Computed values

At the r2SCAN level, a V$_{\mathrm{Si}}$ center in β-N$_4$Si$_3$ (M$_{tot}$ = 1 μ_B at q = -3, M$_{tot}$ = 0 μ_B at q = -4) (remark: an unsure charge correction) shows a configuration-coordinate difference ΔQ between the q = -3 and q = -4 equilibrium geometries of 1.14 amu^½ Å and a largest single-atom relaxation between charge states -3 and -4 of 0.12 Å. According to DD-r2SCAN, a Ru$_{\mathrm{Hf}}$ center in monoclinic HfO$_2$ (#14) (spin state with total moment 1 μB for defect charge -3 and 0 μB for defect charge -4, metastable form of the defect at charge -3) (remark: one charge is never the lowest (negative U)) has a configuration-coordinate difference ΔQ between the q = -3 and q = -4 equilibrium geometries of 9.30 amu^½ Å and a largest single-atom relaxation between charge states -3 and -4 of 0.94 Å. At the DD-r2SCAN level, a Re$_{\mathrm{Ga}}$ center in wurtzite GaN (M$_{tot}$ = 1 μ_B at q = +3, M$_{tot}$ = 2 μ_B at q = +2) shows a configuration-coordinate difference ΔQ between the q = +3 and q = +2 equilibrium geometries of 1.27 amu^½ Å and a largest single-atom relaxation between charge states +3 and +2 of 0.07 Å. At the HSE06 level, a Fe$_{\mathrm{Si}}$ center in alpha-quartz O$_2$Si (M$_{tot}$ = 3 μ_B at q = +1, M$_{tot}$ = 4 μ_B at q = 0) shows a configuration-coordinate difference ΔQ between the q = +1 and q = 0 equilibrium geometries of 2.24 amu^½ Å and a largest single-atom relaxation between charge states +1 and 0 of 0.20 Å. According to r2SCAN, a W$_{\mathrm{i}}$ center in diamond cubic Si (#227) (M$_{tot}$ = 1 μ_B at q = +1, M$_{tot}$ = 0 μ_B at q = 0) has a configuration-coordinate difference ΔQ between the q = +1 and q = 0 equilibrium geometries of 0.98 amu^½ Å and a largest single-atom relaxation between charge states +1 and 0 of 0.06 Å.